{"formula": "the reaction Pt(CH3)3(Cp)* → Pt(CH3)3* + (Cp)* on Si-terminated PtSi(011) (axes b < a < c) precovered with 3.8 N(CH3)2 per nm²", "case": "1.58 nm² cell", "xc": "harmonic transition-state theory on rev-vdW-DF2", "remark": "this method missed its lab check on clean surfaces' barriers; DFT didn't follow the whole path; may be too fast, as any rise to the separated fragments isn't counted", "log10 k_f(200 °C) in s⁻¹": -0.3, "log10 k_f(300 °C) in s⁻¹": 1.9, "log10 k_f(400 °C) in s⁻¹": 3.4, "log10 of the unblocked reaction probability per gas-surface encounter at 300 °C (no blocking by the layer)": -12.2}
{"formula": "Ge(100)(2×1) with two H atoms per dimer (one on each Ge)", "case": "etch step (*Ge)2(*GeH)Ge• + COF2(g) → (*Ge)2(*GeH)GeF + COF(g) (the dangling bond taking F from COF2), 1.28 nm² surface cell", "xc": "r2SCAN+rVV10", "remark": "its k-points omit Γ, so the gap may be too wide", "lowest unoccupied energy level of the slab relative to vacuum after the reaction step and removal of any gaseous product [eV]": -3.83}
{"formula": "cubic AuAl2", "sg": "Fm-3m, No. 225", "case": "substrate-free layer, 1.04 nm thick, parallel to the (111) plane, 9 atomic planes, Al termination top and bottom, bulk-truncated d_12(Al–Au) = 0.87 Å, 300 K, I ∥ [1-21]", "xc": "DFT-r2SCAN", "remark": "not checked against measurements", "ballistic conductance normalised to width [G₀/nm]": 9.38, "ballistic conductance per unit cross-sectional area [×10¹⁵ S/m²]": 0.699, "per-area ballistic conductance ratio (G/A)/(G/A)_bulk": 0.945, "fraction of bulk conductivity at the same constant scattering time": 0.653}
{"formula": "polar orthorhombic (Pca21) HfO2 with Ba on 6.25% of the cation sites and W on 6.25% of the cation sites", "case": "stress-free, one quasi-random Hf28Ba2W2O64 cell, lowest unconstrained path found for polarization reversal in 32 formula units", "xc": "DFT-r2SCAN", "remark": "not checked against measurements; the path passes a structure below both polar states; the saddle is unconfirmed", "polarization switching barrier [meV per formula unit]": 2.8}
{"formula": "bare Nb(110)", "case": "ordered monolayer of the thiol C10H5F17S (R-SH → RS* + ½ H2, R = 1H,1H,2H,2H-perfluorodecyl), 3.72 molecules per nm², 2 per cell", "xc": "optB88-vdW on rev-vdW-DF2 geometries", "remark": "not checked against measurements; noisy by about 0.05 eV", "work function of the unfunctionalized surface [eV]": 4.70}
{"formula": "wurtzite GaN", "case": "(Mg_{Ga}–B_{Ga}) defect complex, charge 0, C1 symmetry, local vibrational mode: the highest of 9, mainly a stretch of N-B", "xc": "DFT-r2SCAN", "isotopic shift Δν in the harmonic approximation (¹⁰B relative to ¹¹B at the B atom of the defect) [cm-1]": 32.0, "harmonic ¹⁴N → ¹⁵N isotope shift for an N atom 1.49 Å from the defect B atom [cm-1]": -9.4}
{"formula": "Cl_O in amorphous In-Zn oxide (In:Zn = 1:3)", "case": "oxygen position formerly bound to one zinc (2.02 Å) and three indium atoms (2.11, 2.11, 2.45 Å)", "xc": "DFT-r2SCAN", "remark": "a learned potential made the glass; not checked against measurements; one site in one model", "O vacancy filling energy relative to ½Cl2 (q = +2 empty, q = +1 filled, E_F at the CBM, negative if exothermic) [eV]": -0.80}
{"formula": "an O vacancy near the interface of Al2SiO5 on GaN(0001)", "case": "3.3 Å into the amorphous Al2SiO5 from interface 2, the N face, (000-1), of GaN against Al2SiO5, at a site bonded to 1 Al + 1 Si, Fermi level at the VBM of GaN, against O2 molecules", "xc": "HISS", "remark": "one site in one model; a nearby site is lower; a lower state of another sort isn't counted; includes a wider rearrangement of the stack; a lower structure may be missing; not checked against measurements", "formation energy (q = +2) [eV]": -0.01}
{"formula": "cubic diamond (C)", "case": "(Mg_{C}–Ge_{C}) defect complex, μ_tot(q = -1) = 1 μB, μ_tot(q = -2) = 0 μB", "xc": "DFT-r2SCAN", "remark": "it has rearranged away from the named sites; the pair isn't bound at some charges; one charge would lose its carrier to a band; such values missed their lab check", "full width at half maximum of the emission band at 0 K for hole capture at charge -2 [eV]": 0.32}
{"formula": "amorphous In-Ga oxide (In:Ga = 1:5)", "case": "defect-free, quenched sample 6", "xc": "HSE06 ΔSCF on r2SCAN geometries", "remark": "such values missed their lab check; a learned potential made the glass", "change in the mean O 1s − In 3d binding energy difference relative to crystalline In2O3 [eV]": 0.20, "avg. O 1s − Ga 2p BE separation shift (sample minus β-Ga2O3 crystal) [eV]": -0.14}
{"formula": "gas-phase reaction Ru(CO)4(CNMe) → Ru(CO)4 + CNMe", "case": "CNMe: methyl isocyanide", "xc": "a collision-limit estimate on CCSD(T)//PBE0-D3(BJ)", "remark": "not checked against measurements", "log10 of an upper bound on the high-pressure rate constant in s⁻¹ at 200 °C": 1.2, "log10 of an upper bound on the high-pressure rate constant in s⁻¹ at 300 °C": 4.2, "log10 of an upper bound on the high-pressure rate constant in s⁻¹ at 400 °C": 6.3}
{"formula": "isolated slab of 4 cation layers cleaved from bulk brookite TiO2 parallel to (210)", "case": "planes indexed using lattice constants 9.2, 5.4, 5.1 Å, after adsorption of 4 H2O on each face of the 73 Å² cell", "xc": "r2SCAN+rVV10", "remark": "not checked against measurements; these methods wrongly put other TiO2 phases below rutile", "excess energy over bulk rutile (space group P42/mnm) and isolated H2O at 0 K [meV per cation]": -26.1, "E_bulk(parent crystal) − E_bulk(rutile, P42/mnm) [meV per cation]": -15.8}
{"formula": "Re segregated to the coincidence interface between Mo(110) and N-terminated wurtzite AlN(000-1)", "case": "area per solute 0.84 nm², supercell with 6:5 surface cells, rotation angle 19.5°, in-plane strains in AlN of 1.4% and -0.6%", "xc": "DFT-r2SCAN", "remark": "not checked against measurements; an idealized interface, with no sites tried inside the AlN; includes a transfer of charge that parted faces wouldn't have", "free-surface segregation energy, solute on the AlN fracture surface, referenced to a substitutional site in bulk molybdenum (negative if bound) [eV]": -0.04}
{"formula": "pristine (111) facet of Al", "case": "ordered monolayer of the phosphonic acid C8H19O3P (R-PO(OH)2 → RPO3H* + ½ H2, R = octyl), surface density 3.63 molecules per nm², 1 in each cell", "xc": "r2SCAN+rVV10 on rev-vdW-DF2 geometries", "remark": "not checked against measurements", "work function of the unfunctionalized surface [eV]": 4.17}
{"formula": "non-crystalline In–Ga–Zn oxide with [In]:[Ga]:[Zn] = 1:2:1", "case": "O atom (bonded to 1 In and 2 Ga; 2.78 Å from the defect) at an O vacancy (charge +2; the missing O was bonded to 2 Ga and 1 Zn; nearest metals Zn at 2.1 Å, Ga at 2.3 Å, Ga at 2.9 Å, Ga at 3.0 Å and Zn at 3.7 Å)", "xc": "DFT-r2SCAN", "remark": "not checked against measurements; a learned potential made the glass; without the cell's charged background, about 0.2 eV higher per unit of positive charge; with the core hole its sign may differ", "initial-state contribution to the O 1s binding energy shift from the average over O atoms in the defect-free film [eV]": 0.17, "O 1s binding energy shift without final-state effects, relative to the same atom in the absence of the defect [eV]": 0.03}
{"formula": "O vacancy with added 2 F near the interface of SiO2 on Si0.5Ge0.5(001) strained to Si", "case": "located in Si0.5Ge0.5, interface 1 at a distance of 0.3 Å", "xc": "DFT-HSE06", "remark": "one site in one model; shallow levels aren't counted", "stable charge from the valence band maximum to the conduction band minimum of Si0.5Ge0.5 [e]": 0.00}
{"formula": "amorphous ternary oxide containing indium and zinc in a mole ratio of 5 to 1", "case": "In atom (bonded to 5 O; to 6 O without the defect; 2.56 Å from the defect) at an O vacancy holding one H (charge +1; as H on metal; the missing O was bonded to 3 In and 1 Zn; nearest metals In at 2.1 Å, In at 2.2 Å, In at 2.6 Å, Zn at 3.3 Å and In at 3.4 Å)", "xc": "DFT-r2SCAN", "remark": "such values missed their lab check, which had only other elements; a learned potential made the glass", "¹¹⁵In nuclear quadrupole coupling constant (C_Q) [MHz]": -311, "η_Q": 0.65}
{"formula": "hydroxylated bixbyite Y2O3(111) with 3.1 bridging OH/nm²", "case": "reaction O-H* + InMe3 → O-InMe2* + CH4 (first ligand exchange), 1.94 nm² surface cell", "xc": "RPBE//r2SCAN+rVV10", "remark": "not checked against measurements", "adsorption energy before reaction (negative if bound) [eV]": -0.41, "energy change on going from the separated reactants to the separated products [eV]": -0.86, "E_rxn with the gaseous product still adsorbed, relative to the separated reactants [eV]": -0.77, "desorption energy of the gas-phase product [eV]": -0.08}
{"formula": "gas-phase ligand exchange Cu(acac)2 + Al(CH3)3 → Cu(acac)(CH3) + Al(acac)(CH3)2", "case": "acac: acetylacetonate", "xc": "ωB97X-D3(BJ)", "Cu–O interatomic distance for the bond that reacts in the first reactant [Å]": 1.92, "MBO of the reacting Cu–O bond in reactant 1": 1.16, "Cu partial charge in the first reactant (Hirshfeld scheme) [e]": 0.65, "reacting Al-C bond distance in reactant 2 [Å]": 1.96, "Al–C Mayer bond order in the second reactant (reacting bond)": 1.05, "Hirshfeld partial charge on the Al atom of the second reactant [e]": 0.59}
{"formula": "AlN(0001), with three F for every four top Al atoms, after replacing 6.0 N per nm² by 3 F each", "case": "1.00 nm² surface cell", "xc": "r2SCAN+rVV10", "remark": "a rebuilt layer, which a real surface needn't reach; the polar slab has an unscreened field", "shift of the vacuum level from the unmodified surface, relative to the potential deep in the slab [eV]": 0.02}
{"formula": "2H-WSe2", "sg": "P63/mmc, No. 194", "case": "(v_{Se}–Cl_{Se}) defect complex, 2H, lattice fixed at experiment, q = 0, C1", "xc": "DFT-PBEsol", "mean Cl–W distance (defect Cl to 3 W neighbours) [Å]": 2.408}
{"formula": "non-crystalline SiOCN with 11 atom % H (represented by Si40O40N18C10H14)", "case": "reaction Si-O + H2S → Si-SH + H-O of one molecule with one Si-O bond, local environment of one typical 1.66 Å bond: 2 O, 1 N and 1 C around the attacked Si, 2 Si around the departing O, with a 120° bond angle at the latter", "xc": "r2SCAN+rVV10", "remark": "barely checked against measurements; the glass is a bond-switching model; probably about 0.2 eV too low, to judge by coupled cluster on molecules; the attacked bond doesn't fully break", "energy of the transition state with respect to the separated reactants (free molecule and glass) [eV]": 2.49, "ΔE‡ relative to the molecule's lowest minimum beside the bond [eV]": 2.47}
{"formula": "isolated slab of 6 cation layers cleaved from bulk Fm-3m fluorite CeO2 parallel to (111)", "case": "bare 1×2 supercell of 102 Å² with 1 Zr substituting for Ce, dopants in cation layer 2 from the surface", "xc": "r2SCAN+rVV10", "remark": "not checked against measurements; the k-mesh can miss a band edge", "ionization energy of the surface near the dopants [eV]": 6.58, "ionization energy (IE) on the side opposite the dopants [eV]": 6.58, "EA (surface nearest the dopants) [eV]": 4.48, "E_EA at the face opposite the dopant side [eV]": 4.48, "calculated E_gap (counting any surface states) [eV]": 2.1}
{"formula": "C-doped AlN (P63mc, 6.25% of Al sites substituted, 3.0×10²¹ cm⁻³)", "case": "periodic array of neutral dopants, undoped r2SCAN lattice, site symmetry m, no SOC", "xc": "LAK on r2SCAN geometries", "remark": "not checked against measurements", "calculated centre of gravity of the minority-spin impurity band in the band gap above the top of the valence band [eV]": 0.70, "calculated E_min − E_V for the minority-spin impurity band in the band gap [eV]": 0.40, "calculated minority-spin in-gap impurity band maximum above the valence band edge [eV]": 0.85, "occupied fraction of the minority-spin impurity band in the gap [%]": 100, "projection of the spin-down (minority) in-gap impurity band onto the C atom [%]": 2, "total projected weight on C's neighbors of the in-gap impurity states in the minority spin channel [%]": 71}
{"formula": "SeCl(NiPr2) → SeCl + NiPr2 (gas phase)", "xc": "CCSD(T)//ωB97X-D3(BJ)", "remark": "not checked against measurements", "bond dissociation energy at 0 K [eV]": 2.39}
{"formula": "non-crystalline In–Ga–Zn oxide with [In]:[Ga]:[Zn] = 4:1:1", "case": "O atom (neighbours In at 2.02 Å (which has 5 O), In at 2.03 Å (6 O), Zn at 2.09 Å (5 O); 3.99 Å from the defect) at an O vacancy (charge +2; the missing O was bonded to 4 In; nearest metals In at 2.0 Å, In at 2.6 Å, In at 2.6 Å, In at 2.7 Å and In at 3.6 Å), spectral broadening 1 eV, measured ZnO peak used as the energy calibration standard", "xc": "LAK with a full core hole on r2SCAN geometries", "remark": "such values missed their lab check; a learned potential made the glass; includes a lasting rearrangement of the glass", "O K-edge XANES onset energy at σ = 0.25 Mb [eV]": 531.18, "E_centroid (O K-edge XAS, 528–548 eV) [eV]": 538.42, "1st peak energy in O K-XANES (of 4 peaks) [eV]": 533.4, "O K-edge NEXAFS peak energy (2nd peak out of 4) [eV]": 536.7, "energy of the 3rd of 4 peaks in the O K-edge XAS spectrum [eV]": 539.2, "photon energy of the 4th of 4 absorption maxima at the oxygen K edge [eV]": 544.9}
{"formula": "O3(ads) on clean Cu(110)", "case": "not dissociated, surface concentration 0.93E14 cm-2", "xc": "vdW-DF2", "remark": "at best metastable, as a reacted form is lower in r2SCAN+rVV10", "closest bonding distance of adsorbate O to surface Cu [Å]": 1.99}
{"formula": "surface of amorphous InGaZnO4, initially bare, with 7.7 HCl per nm² added", "case": "recoil ejection of GaCl from the surface, kick along the outward normal to the group GaCl as a whole with ligands that it shared with its neighbours, which has 3 Ga-O, 1 Ga-Cl and 1 Cl-Zn bonds to the surface and whose Ga lies 4.11 Å below the highest atom, 1.16 nm² cell at 0 K, one trajectory after a recoil of 12.54 eV, the departing fragment being the kicked atoms with any ligands that hung on them, less any that have broken away", "xc": "r2SCAN molecular dynamics", "remark": "may be off, as the trajectory didn't conserve energy well; a learned potential made the glass", "fragment rise at 11.8 fs [Å]": 0.55, "fragment rise at 23.8 fs [Å]": 1.05, "fragment rise at 37.3 fs [Å]": 1.55, "fragment rise at 50.8 fs [Å]": 2.00, "fragment rise at 68.8 fs [Å]": 2.53, "fragment rise at 87.68 fs [Å]": 3.02}
{"formula": "α-cristobalite SiO2(101) with 4.9 single silanols per nm²", "case": "reaction Al-O-H* + SiH(NMe2)3 → Al-O-SiH(NMe2)2* + HNMe2 (next cycle's ligand exchange; following O-H* + AlMe3 → O-AlMe2* + CH4 and then O-AlMe2* + H2O → O-AlMe(OH)* + CH4 and then O-AlMe(OH)* + H2O → O-Al(OH)2* + CH4; the grafted Al is bonded to one O and one OH of the surface), 1.63 nm² cell", "xc": "RPBE//r2SCAN+rVV10", "remark": "r2SCAN+rVV10 missed its lab check on barriers; the saddle covers only part of the step; the starting surface has a lower form", "energy barrier relative to the adsorbed reactants [eV]": 0.77, "TS energy relative to isolated reactants [eV]": 0.91, "reverse barrier height measured from the adsorbed product state [eV]": 1.04, "effective barrier with desorption included (largest climb from any state to a later one along the reaction path) [eV]": 0.91}
{"formula": "interstitial oxygen near the interface between amorphous Al2O3 and monolayer MoS2", "case": "0.2 Å into the monolayer MoS2 from interface 1, bonded to 1 S at charge 0, bonded to 1 Al + 1 S at charge -2, Fermi level at the VBM of monolayer MoS2, against O2 molecules", "xc": "HSE06+D3(BJ)", "remark": "one site in one model; includes a wider rearrangement of the stack; not converged with the cell's size; not checked against measurements", "formation energy (q = -1) [eV]": 1.57, "formation energy (q = -2) [eV]": 3.81}
{"formula": "Mg→Al substitution (Mg in place of Al) at the Σ3 (111)[1-10] symmetric tilt GB in CsCl-structure RhAl", "case": "replacing Al at the most open boundary site, coverage of one solute atom per 0.61 nm²", "xc": "DFT-r2SCAN", "remark": "not checked against measurements", "energy of the segregated solute minus that of the solute on a substitutional site in bulk RhAl [eV]": 0.35}
{"formula": "pseudomorphic Si0.5Ge0.5/Si(001)", "case": "Si atom (bonded to 1 H at 1.64 Å, 3 Si at 2.33 to 2.34 Å and 1 Ge at 2.56 Å; bonded to the added H; 0.4 Å into the Si0.5Ge0.5 from the interface) at interstitial H (charge -1; 0.5 Å into the Si from the interface) in a stack", "xc": "HSE06 ΔSCF", "remark": "atoms' shifts narrowly missed their lab check; one small model of the interface; the frozen core made Si's shifts 12% too large in test molecules", "E_B(Si 2p, with defect) − E_B(Si 2p, same atom without defect) [eV]": -0.44}